[DFT (PBEsol)] cubic Cs2MnBr6 (cesium manganese bromide) (space group No. 225), (1 1 0) face, 11.2 Å film: E_vac − E_VBM = 6.2 eV
[HSE06 hybrid DFT] tetragonal RbBrF (space group No. 139): a = 4.088 angstrom, unit-cell edge length c = 19.83 angstrom, mass density = 3.696 g/cm³, average nearest-neighbor distance = 2.542 angstrom, Rb–neighbour distance averaged over the 5 closest atoms = 2.874 angstrom
[PET-OMAD-S (machine-learned potential)] tetragonal intermetallic Ba12AlZn2 (space group No. 87): formation energy per atom = 0.0 eV atom⁻¹
[HSE06 hybrid DFT] cubic Cu2P (copper phosphide) (space group No. 225) (remark: doubtful: it includes the strain energy of another functional's geometry): formation energy per atom = -0.1 eV atom⁻¹